DFT results

- bare Cu(111) slab, surface Cu atom (bonded to 9 Cu, and to La of the adsorbate; level with the adsorbate-free surface's top heavy atom) beside intact adsorbed LaCp3, adsorbed at an areal density of 1.14/nm²: r²SCAN on r²SCAN+rVV10 geometries (remark: at best metastable, as a reacted form is lower) Bader charge of Cu (ground state) -0.19 e, Bader charge of Cu (with the core hole, counting its charge) 0.28 e
- cubic AlRh (Pm3̄m), vacancy-mediated copper diffusion, substitutional on the Al site, paired with V_Al: DFT-r2SCAN Bader charge of Cu (in the lowest state) 0.14 e, magnetic moment of Cu (in the lowest state) 0 μB, relaxation volume (in the lowest state) -7.6 Å³, shortest Cu-Rh distance (in the lowest state) 2.60 Å, shortest Cu-Al distance (in the lowest state) 2.92 Å